Computed values

| Formula | System | Method | Remark | Result |
|---|---|---|---|---|
| methylated amorphous SiO2 (a model of SiOCH), with 2.8 Si-CH3 and 1.4 OH per nm², carrying the product of O-H* + CoCp2 → O-Co(C5H5)* + CpH | H2 adsorbed, 1.45 nm² cell | transition-state theory on rev-vdW-DF2//r²SCAN+rVV10 | not checked against measurements; one patch of a glass that a learned potential made; the precursor's own reaction is doubtful; the slab may have a lower form | log10 k_des (k_des in s⁻¹) for desorption of the intact molecule at 150 °C 8.4; log10 k_des (k_des in s⁻¹) for desorption of the intact molecule at 250 °C 9.8; log10 k_des (k_des in s⁻¹) for desorption of the intact molecule at 350 °C 10.8; log10 k_des (k_des in s⁻¹) for desorption of the intact molecule at 450 °C 11.5 |
| bare cubic-phase TaN(100) with a distortion | tetrakis(dimethylamido)hafnium adsorbed on a full inhibitor layer of ethanol (bound by EtOH → C2H5O* + ½ H2; 7.8 per nm²), less one molecule per cell,, 1.54 nm² cell | transition-state theory on optB88-vdW//r²SCAN+rVV10 | not checked against measurements; its electronic state is in doubt; the ideal slab's distortion is peculiar to this cell; with estimated vibrations | log10 k_des (k_des in s⁻¹) for desorption of the intact molecule at 150 °C 9.8; log10 k_des (k_des in s⁻¹) for desorption of the intact molecule at 250 °C 11.6; log10 k_des (k_des in s⁻¹) for desorption of the intact molecule at 350 °C 12.8 |
| bare Cu(110) | tricarbonyl(trimethylenemethane)ruthenium adsorbed on a full inhibitor layer of aniline (bound by aniline → C6H6N* + ½ H2; 3.7 per nm²), less one molecule per cell,, 1.08 nm² cell | transition-state theory on rev-vdW-DF2//r²SCAN+rVV10 | not checked against measurements; with estimated vibrations | log10 k_des (k_des in s⁻¹) for desorption of the intact molecule at 150 °C 12.3 |
| a-HfO2 (6.7 OH/nm²) bearing O-MoOF3* from O-H* + MoOF4 → O-MoOF3* + HF | H2 adsorbed, 1.19 nm² cell | transition-state theory on r²SCAN+rVV10 | not checked against measurements; one patch of a glass that a learned potential made; the precursor's own reaction is doubtful | log10 k_des (k_des in s⁻¹) for desorption of the intact molecule at 350 °C 13.1; log10 k_des (k_des in s⁻¹) for desorption of the intact molecule at 450 °C 13.0 |
| Si(100)-(2×1), with one H on each dimer atom | MoO2Cl2 adsorbed, 1.18 nm² cell | transition-state theory on HSE06-D3(BJ)//r²SCAN+rVV10 | not checked against measurements; a lower, reacted state exists | log10 k_des (k_des in s⁻¹) for desorption of the intact molecule at 150 °C 10.2; log10 k_des (k_des in s⁻¹) for desorption of the intact molecule at 250 °C 11.4; log10 k_des (k_des in s⁻¹) for desorption of the intact molecule at 350 °C 12.2; log10 k_des (k_des in s⁻¹) for desorption of the intact molecule at 450 °C 12.8 |
| a-Si3N4 with 4.3 NH2/nm² and 4.3 NH/nm² | tetrakis(dimethylamido)hafnium adsorbed on a full inhibitor layer of 1,2-ethanedithiol (bound by ethanedithiol + NH2* → C2H5S2* + NH3; 3.4 per nm²), 1.16 nm² cell | transition-state theory on rev-vdW-DF2//r²SCAN+rVV10 | not checked against measurements; one patch of a glass that a learned potential made; the reference layer relaxed to a lower form; the slab has a lower form; with estimated vibrations | log10 k_des (k_des in s⁻¹) for desorption of the intact molecule at 150 °C 11.8 |
| amorphous WO3 with 4.1 OH per nm² (a model of tungsten's native oxide), carrying the product of O-H* + Ru(cymene)(chd) → O-Ru(chd)(cymene·H)* | H2 adsorbed, 1.46 nm² cell | transition-state theory on ωB97M-V//r²SCAN+rVV10 | not checked against measurements; one patch of a glass that a learned potential made | log10 k_des (k_des in s⁻¹) for desorption of the intact molecule at 150 °C 12.3; log10 k_des (k_des in s⁻¹) for desorption of the intact molecule at 250 °C 12.3; log10 k_des (k_des in s⁻¹) for desorption of the intact molecule at 350 °C 12.2; log10 k_des (k_des in s⁻¹) for desorption of the intact molecule at 450 °C 12.2 |
| W (110), bare | tetrakis(dimethylamido)hafnium adsorbed on a full inhibitor layer of CF3C2H4SH (bound by CF3C2H4SH → C3H4SF3* + ½ H2; 6.1 per nm²), less one molecule per cell,, 1.48 nm² cell | transition-state theory on optB88-vdW//r²SCAN+rVV10 | not checked against measurements; the reference layer relaxed to a lower form; with estimated vibrations | log10 k_des (k_des in s⁻¹) for desorption of the intact molecule at 150 °C 10.6; log10 k_des (k_des in s⁻¹) for desorption of the intact molecule at 250 °C 12.2 |
| amorphous Al2O3 with 7.2 OH per nm², carrying the product of O-H* + RuCpEt(CO)2 → O-RuEt(CO)2* + CpH | H2 adsorbed, 1.11 nm² cell | transition-state theory on HSE06-D3(BJ)//r²SCAN+rVV10 | not checked against measurements; one patch of a glass that a learned potential made; the precursor's own reaction is doubtful; the slab has a lower form | log10 k_des (k_des in s⁻¹) for desorption of the intact molecule at 150 °C 12.6; log10 k_des (k_des in s⁻¹) for desorption of the intact molecule at 250 °C 12.6; log10 k_des (k_des in s⁻¹) for desorption of the intact molecule at 350 °C 12.6; log10 k_des (k_des in s⁻¹) for desorption of the intact molecule at 450 °C 12.5 |
| Mo (110), bare | tris(tert-butoxy)(hydroxy)silane adsorbed on a full inhibitor layer of (dimethylamino)trimethylsilane (bound by SiMe3(NMe2) → SiC5H14N* + ½ H2; 2.0 per nm²), 1.54 nm² cell | transition-state theory on r²SCAN+rVV10 | not checked against measurements; with estimated vibrations | log10 k_des (k_des in s⁻¹) for desorption of the intact molecule at 150 °C 12.0 |
| TiN(100) (clean surface) | (ethylcyclopentadienyl)(pyrrolyl)ruthenium adsorbed on a full inhibitor layer of aniline (bound by aniline → C6H6N* + ½ H2; 4.5 per nm²), 1.78 nm² cell | transition-state theory on optB88-vdW//r²SCAN+rVV10 | not checked against measurements; its electronic state is in doubt; with estimated vibrations | log10 k_des (k_des in s⁻¹) for desorption of the intact molecule at 150 °C 10.2; log10 k_des (k_des in s⁻¹) for desorption of the intact molecule at 250 °C 11.7; log10 k_des (k_des in s⁻¹) for desorption of the intact molecule at 350 °C 12.7 |
| OH-covered wurtzite CoO(0001) (5.7 bridging OH/nm²) as a model for the native oxide on Co | tetrakis(dimethylamido)hafnium adsorbed on a full inhibitor layer of bis(dimethylamino)dimethylsilane (bound by SiMe2(NMe2)2 + H* → SiC4H12N* + C2H7N; 2.8 per nm²), 1.40 nm² cell | transition-state theory on r²SCAN+rVV10 | not checked against measurements; with estimated vibrations | log10 k_des (k_des in s⁻¹) for desorption of the intact molecule at 150 °C 12.6 |
| Ru (0001), bare | tris(tert-butoxy)(hydroxy)silane adsorbed on a full inhibitor layer of butanethiol (bound by BuSH → C4H9S* + ½ H2; 5.7 per nm²), 1.57 nm² cell | transition-state theory on optB88-vdW//r²SCAN+rVV10 | not checked against measurements; with estimated vibrations | log10 k_des (k_des in s⁻¹) for desorption of the intact molecule at 150 °C 9.4; log10 k_des (k_des in s⁻¹) for desorption of the intact molecule at 250 °C 11.4; log10 k_des (k_des in s⁻¹) for desorption of the intact molecule at 350 °C 12.7 |
| Cu2O(100) with 5.6 bridging OH per nm² (a model of copper's native oxide), carrying the product of O-H* + MoO2(acac)2 → O-MoO2(acac)* + Hacac | H2 adsorbed, 1.43 nm² cell | transition-state theory on rev-vdW-DF2//r²SCAN+rVV10 | not checked against measurements; the precursor's own reaction is doubtful | log10 k_des (k_des in s⁻¹) for desorption of the intact molecule at 450 °C 13.2 |
| NiAl(110) (clean surface) | bis(ethylcyclopentadienyl)ruthenium adsorbed on a full inhibitor layer of butanethiol (bound by BuSH → C4H9S* + ½ H2; 6.5 per nm²), 0.92 nm² cell | transition-state theory on rev-vdW-DF2//r²SCAN+rVV10 | not checked against measurements; crowded by its periodic images; with estimated vibrations | log10 k_des (k_des in s⁻¹) for desorption of the intact molecule at 150 °C 11.8; log10 k_des (k_des in s⁻¹) for desorption of the intact molecule at 250 °C 13.0 |
| amorphous MoO3 with 4.1 OH per nm² (a model of molybdenum's native oxide), carrying the product of O-H* + MoO2(acac)2 → O-MoO2(acac)* + Hacac | H2 adsorbed, 1.46 nm² cell | transition-state theory on rev-vdW-DF2//r²SCAN+rVV10 | not checked against measurements; one patch of a glass that a learned potential made; the precursor's own reaction is doubtful | log10 k_des (k_des in s⁻¹) for desorption of the intact molecule at 150 °C 12.3; log10 k_des (k_des in s⁻¹) for desorption of the intact molecule at 250 °C 12.3; log10 k_des (k_des in s⁻¹) for desorption of the intact molecule at 350 °C 12.3; log10 k_des (k_des in s⁻¹) for desorption of the intact molecule at 450 °C 12.3 |
| Pt (111), bare | H2 adsorbed on a full inhibitor layer of pyridine (bound by pyridine → C5H4N* + ½ H2; 4.2 per nm²), 1.67 nm² cell | transition-state theory on rev-vdW-DF2//r²SCAN+rVV10 | r2SCAN+rVV10 missed its lab check on layers' densities and losses | log10 k_des (k_des in s⁻¹) for desorption of the intact molecule at 250 °C 13.0; log10 k_des (k_des in s⁻¹) for desorption of the intact molecule at 350 °C 12.9; log10 k_des (k_des in s⁻¹) for desorption of the intact molecule at 450 °C 12.9 |
| (0001)-oriented wurtzite ZnO with a hydroxyl-terminated surface carrying 5.6 bridged OH groups/nm² | bis(ethylcyclopentadienyl)ruthenium adsorbed on a full inhibitor layer of butanethiol (bound by BuSH + OH* → C4H9S* + H2O; 5.5 per nm²), less one molecule per cell,, 1.44 nm² cell | transition-state theory on r²SCAN+rVV10 | not checked against measurements; the polar slab has an unscreened field; with estimated vibrations | log10 k_des (k_des in s⁻¹) for desorption of the intact molecule at 150 °C 12.5 |
| hydroxylated (0001) surface of hexagonal La2O3 with 10.0 OH groups per nm² | tetrakis(dimethylamido)hafnium adsorbed on a full inhibitor layer of butanethiol (bound by BuSH + OH* → C4H9S* + H2O; 5.8 per nm²), 1.20 nm² cell | transition-state theory on ωB97M-V//r²SCAN+rVV10 | not checked against measurements; the slab has a lower form; the surface has many forms, and lower ones may exist; with estimated vibrations | log10 k_des (k_des in s⁻¹) for desorption of the intact molecule at 150 °C 12.1 |